DFT results

heterostructure of Al$_2$O$_3$ on 4H-SiC with (0001) substrate orientation, model's 8 O atoms bonded to two Al and one Si in the amorphous Al2O3 in a stack by PBEsol on HSE06 geometries (remark: atoms' shifts narrowly missed their lab check; one small model of the interface) → mean initial-state O 1s binding-energy shift (relative to the mean line inside the amorphous Al2O3) -0.02 eV, lowest initial-state O 1s binding-energy shift (relative to the mean line inside the amorphous Al2O3) -0.36 eV, highest initial-state O 1s binding-energy shift (relative to the mean line inside the amorphous Al2O3) 0.50 eV